Simulation summary

- amorphous Al2O3 surface with OH at an areal density of 7.2 nm⁻², Al atom (in C6H19AlN3; bonded to 3 N, and to O of the surface) of reacted Al(NMe2)3 (turned into C6H19AlN3 (with H from the slab, on Al and O)), adsorbed at an areal density of 0.90/nm²: PBEsol ΔSCF on r²SCAN+rVV10 geometries (remark: its lab check passed, but had no case like this; one small patch, and a learned potential made the glass; the surface is metastable, as it has a lower form; its calibration, in a metal, may not carry over; other products may be lower) aluminum 2p3/2 ionisation energy referred to the adsorbate-free surface's vacuum level after calibration against a single measured line 79.05 eV